Co1 Cu1 Ni1 (P3m1) was studied in PBEsol, where its formation energy equals 0.1 eV per atom. A 2D slab of Cd1 I2 (bilayer, 0° twist, I atop Cd) was studied in HSE06@PBE, where its EA equals 3.8 eV. Within HSE06@PBE, a 2D slab of Se2 Sn1 (bilayer, parallel stacking, Se above subsurface Se) is found to have a calculated lowest direct band-gap energy E_dir of 1.547 eV. Within PET-OMat-S (machine-learned potential), ordered Mo0.5W0.5GeSi (Amm2) (1/1 SL) is found to have a bulk modulus of 181 GPa.